rev-vdW-DF2 gives AlI3* → AlI2* + I* on Al/Co-terminated CoAl(110) with 3.3 I per nm² already adsorbed (supercell area of 0.91 nm²) (remark: this method missed its lab check on clean surfaces' barriers) an E_TS − E_IS, with the adsorbed reactant as initial state of 0.20 eV, an E_TS − E(gas-phase reactant) of -2.52 eV and a difference in gas-referenced transition-state energy between the covered and clean surfaces (covered − clean) of 0.91 eV.